First-principles data

## tetragonal InAlTi6N2 (space group P4/mmm)
r2SCAN results
density: 5.304 g/cm³
mean distance to the nearest neighbour: 2.231 Å
lattice constant a: 4.182 Å
lattice constant c: 8.181 Å
mean distance from the Al site to its 12 nearest neighbours: 2.872 Å

## Pb2SrCaS4 (space group P2/m)
HSE06 results
density: 5.324 g/cm³
mean distance to the nearest neighbour: 2.937 Å
lattice constant a: 7.252 Å
lattice constant b: 4.187 Å
lattice constant c: 7.296 Å
β of the conventional cell: 109.3 °